With PBEsol+SOC, we obtain for TiRu (space group No. 123) a mean density of states in a window of roughly ±0.4 eV centred on E_F of 0.295 states/eV per atom. With r2SCAN meta-GGA, we obtain for A15 wolfram a mean density of states in a window of roughly ±0.4 eV centred on E_F of 0.384 states/eV per atom. With DFT (PBEsol), we obtain for Ca5NbO6 (space group No. 12) a mean density of states in a window of roughly ±0.4 eV centred on E_F of 0.473 states/eV per atom. Calculations on CaMnAgGe2 (space group No. 22) with GAM yield a mean density of states in a window of roughly ±0.4 eV centred on E_F of 0.444 states/eV per atom, a spin polarization near the Fermi level of -23.30 % and a highest spin moment of any atom of 4.041 μB. Calculations on Cu2SiTe2S (space group No. 8) with HSE06 hybrid DFT yield a mean density of states in a window of roughly ±0.4 eV centred on E_F of 0.167 states/eV per atom and an energy of mixing ΔE_mix (reference states: Cu2SiS3 and Cu2SiTe3, both in space group Imm2) of 93.56 meV atom⁻¹. Calculations on CaLaGa2Si2 (space group P-3m1) with DFT (PBEsol) yield a mean density of states in a window of roughly ±0.4 eV centred on E_F of 0.382 states/eV per atom and a highest Gamma-point phonon wavenumber of the calculated cell of 374.4 cm^-1. With r2SCAN meta-GGA, we obtain for Ir4Pd2In5Ga (space group No. 139) a mean density of states in a window of roughly ±0.4 eV centred on E_F of 0.246 states/eV per atom, a highest Gamma-point phonon wavenumber of the calculated cell of 212.4 cm^-1 and an energy of mixing ΔE_mix (reference states: Ir2PdGa3 and Ir2PdIn3, both in space group P4/mmm) of 7.917 meV atom⁻¹. Calculations on BaPd2Sn (space group No. 12) with HSE06 hybrid DFT yield a mean density of states in a window of roughly ±0.4 eV centred on E_F of 0.500 states/eV per atom. Calculations on MnFePt4Ni4 (space group P2/m) with DFT-LDA (remark: not the ground state) yield a mean density of states in a window of roughly ±0.4 eV centred on E_F of 1.488 states/eV per atom, a spin polarization near the Fermi level of -17.61 % and a highest spin moment of any atom of 2.950 μB. Calculations on Sr2Ca2Ru4SiGe3 (space group I4mm) with HSE06 hybrid DFT yield a mean density of states in a window of roughly ±0.4 eV centred on E_F of 0.243 states/eV per atom. With revTPSS, we obtain for B5AlAs2Sb4 (space group P3m1) a mean density of states in a window of roughly ±0.4 eV centred on E_F of 0.150 states/eV per atom. Calculations on LaCuPt2Zn2 (space group No. 66) with HSE06 hybrid DFT yield a mean density of states in a window of roughly ±0.4 eV centred on E_F of 0.348 states/eV per atom and a highest Gamma-point phonon wavenumber of the calculated cell of 258.7 cm^-1. With DFT-LDA, we obtain for V6CuAg3 (space group Amm2) a mean density of states in a window of roughly ±0.4 eV centred on E_F of 0.850 states/eV per atom. With rVV10, we obtain for SnGe5P6 (space group No. 8) (pressurized to 3 GPa) a mean density of states in a window of roughly ±0.4 eV centred on E_F of 0.102 states/eV per atom. Calculations on PdAl2 (space group No. 225) with SCAN+rVV10 (remark: doubtful) yield a mean density of states in a window of roughly ±0.4 eV centred on E_F of 0.311 states/eV per atom. With r2SCAN meta-GGA, we obtain for Zr2AgCu (space group P4mm) a mean density of states in a window of roughly ±0.4 eV centred on E_F of 0.532 states/eV per atom and a highest Gamma-point phonon wavenumber of the calculated cell of 219.0 cm^-1. Calculations on Ba2SrCa7Zn2 (space group No. 107) with HSE06 hybrid DFT yield a mean density of states in a window of roughly ±0.4 eV centred on E_F of 0.905 states/eV per atom. Calculations on Au3Sn6BiSb2 (space group No. 12) (under uniaxial strain of +0.75% in the [001] direction) with r2SCAN meta-GGA yield a mean density of states in a window of roughly ±0.4 eV centred on E_F of 0.439 states/eV per atom. Calculations on W2SSe3 (space group P-3m1) with r2SCAN+rVV10 yield a mean density of states in a window of roughly ±0.4 eV centred on E_F of 0.438 states/eV per atom. Calculations on HfTa3Nb2Au2 (space group No. 107) with DFT (PBEsol) yield a mean density of states in a window of roughly ±0.4 eV centred on E_F of 0.846 states/eV per atom, a VRH shear modulus G of 55.71 GPa, an E_Hill of 152.2 GPa, a highest Gamma-point phonon wavenumber of the calculated cell of 227.1 cm^-1, an energy of mixing ΔE_mix (reference states: Ta2NbAu and Hf2NbAu, both in space group P4/mmm) of -3.535 meV atom⁻¹ and an isotropic Poisson ratio (VRH) of 0.366. With HSE06 hybrid DFT, we obtain for Hf2GaN (space group No. 8) a mean density of states in a window of roughly ±0.4 eV centred on E_F of 0.276 states/eV per atom. With HSE12s, we obtain for Ti5MoAl2C4 (space group No. 156) a mean density of states in a window of roughly ±0.4 eV centred on E_F of 0.247 states/eV per atom. Calculations on LuSc5N6 (space group No. 164) with WC yield a mean density of states in a window of roughly ±0.4 eV centred on E_F of 0.043 states/eV per atom. With r2SCAN-L, we obtain for Ti4Ta4SiGe3 (space group Amm2) a mean density of states in a window of roughly ±0.4 eV centred on E_F of 0.628 states/eV per atom.